Computed values

Q: What does r2SCAN ΔSCF on r2SCAN+rVV10 geometries give for a surface Y atom (bonded to 3 O and 3 F; 1.0 Å below the surface's top heavy atom; one of 2 alike) of fluorinated bixbyite Y₂O₃(111) slab with 9.3 F atoms per nm² of surface (remark: its lab check passed, but had no case like this; one of several forms of this termination; its calibration, in a metal, may not carry over; less sure for a transition metal in a compound)?
A: The Y 3d5/2 photoelectron peak position on a vacuum-referenced binding-energy scale calibrated with one experimental line is 162.35 eV.

Q: What does PBEsol ΔSCF on r2SCAN+rVV10 geometries give for a Y atom (bonded to 15 C) of gaseous tris(methylcyclopentadienyl)yttrium (Y(MeCp)3) (isolated molecular species) (remark: its lab check passed, but lacked some of these elements; its calibration, in a metal, may not carry over; less sure for a transition metal in a compound)?
A: The Y 3d5/2 photoelectron peak position on a vacuum-referenced binding-energy scale calibrated with one experimental line is 162.23 eV.